First-principles data

Crystal & System & Theory & Remark & In 3d XPS binding energy shift vs. the mean over In atoms in the defect-free film [eV] \\
\hline
amorphous InGaZnO4 of low density (5.24 g/cm³) & In atom (with a share of the trapped electrons; neighbours O at 2.11, 2.15 and 2.18 Å; nearest metal Zn at 2.60 Å; 2.73 Å from the defect) at interstitial H (charge -1; as a hydroxyl; nearest metals Ga at 2.5 Å, Zn at 2.5 Å, In at 2.7 Å, Zn at 3.0 Å and In at 3.1 Å) & HSE06 ΔSCF on r2SCAN geometries & not checked against measurements; a learned potential made the glass; it may ionize in a larger cell; metals trap two of the electrons, and in HSE06 such forms are almost never as stable as charge +1; includes a lasting rearrangement of the glass; without the cell's charged background, about 0.2 eV higher per unit of positive charge & -0.77 \\